Crystal & Symmetry & Functional & Remark & Energy relative to the Amm2 order with 33% unlike pairs [meV/atom] \\
\hline
GaAl2Pd3Zr3 & Ama2 & SCAN & doubtful: it includes the strain energy of another functional's geometry & 2.040 \\